the first intermediate in the aqueous cleavage of the Ga-As bond of Ga(OH)2(H2O)-AsH2 (a cluster model of GaAs) by HF, no further explicit waters, etchant at 1 mol/L, a path on which the metal first binds the new group; at this point: with the bond whole and a new group other than water on the metal / B3LYP-D4/C-PCM / Ga–As distance to the leaving group 2.419 Å / Ga–F distance to the incoming group 1.842 Å / ∠(new ligand–central atom–leaving group) 117 °